Computed values

| compound | case | theory | remark | result |
|---|---|---|---|---|
| subsurface interstitial N under the Al-terminated Al3Ti(110) surface | the most weakly bound atom of an adsorbed layer of 10.0 N atoms/nm² (7 per cell), with the others left on the surface, most stable site 2.15 to 5 Å deep | rev-vdW-DF2 | the layer reconstructs the surface, and other reconstructions may be lower; a whole plane shifted sideways, so it may depend on the slab's size | N vibrational frequency (lowest of three modes, frozen lattice) 369 cm⁻¹; middle of the three vibrational frequencies of N (host atoms fixed) 469 cm⁻¹; vibrational wavenumber of N in the frozen host (highest of its three modes) 609 cm⁻¹ |
| N incorporated interstitially just under the mixed Ni–Si termination of NiSi(010) | cell axes with b < a < c, 1.7 N/nm², most stable site 2.15–4.3 Å below the surface | rev-vdW-DF2 | run without spin, though it may be magnetic | N vibrational frequency (lowest of three modes, frozen lattice) 437 cm⁻¹; middle of the three vibrational frequencies of N (host atoms fixed) 514 cm⁻¹; vibrational wavenumber of N in the frozen host (highest of its three modes) 693 cm⁻¹ |
| subsurface interstitial N under the Si-terminated hexagonal MoSi$_2$(10$\bar{1}$1) surface | most favorable subsurface site in the 2.15–4.3 Å depth range for the most weakly adsorbed atom at a coverage of 9.8 N atoms per nm² (7 per supercell), the rest left on the surface | rev-vdW-DF2 | the layer reconstructs the surface, and other reconstructions may be lower; a whole plane shifted sideways, so it may depend on the slab's size | N vibrational frequency (lowest of three modes, frozen lattice) 388 cm⁻¹; middle of the three vibrational frequencies of N (host atoms fixed) 500 cm⁻¹; vibrational wavenumber of N in the frozen host (highest of its three modes) 716 cm⁻¹ |
| additional N atom in a-TiN | in one cell, at the highest saddle of the easiest endless path, with nearby atoms N 1.40, Ti 2.01, Ti 2.04, Ti 2.54 Å away | r2SCAN meta-GGA | a learned potential made the glass; no mode is imaginary here, as the unstable one also moves the host | N vibrational frequency (frozen host, lowest of three modes) 286 cm⁻¹; N vibrational frequency (host atoms fixed, middle of three modes) 393 cm⁻¹; vibrational frequency ν$_{max}$ of N (highest of 3 modes, fixed host) 728 cm⁻¹ |
| transition state for N diffusion into Sc-terminated ScSi(010) | axes c < a < b, 1.7 N atoms/nm², between its most stable site on the surface and that up to 2.15 Å deep | rev-vdW-DF2 | - | N local-mode frequency, lower of two normal to the migration path, host frozen 468 cm⁻¹; higher of the two N vibrational frequencies perpendicular to the path (host atoms fixed) 697 cm⁻¹ |
| N absorbed interstitially just under the Al-terminated NiAl(100) surface | N areal density 1.5 nm⁻², energetically preferred site in the top 2.15 Å of the solid | rev-vdW-DF2 | - | N vibrational frequency (lowest of three modes, frozen lattice) 494 cm⁻¹; middle of the three vibrational frequencies of N (host atoms fixed) 523 cm⁻¹; vibrational wavenumber of N in the frozen host (highest of its three modes) 531 cm⁻¹ |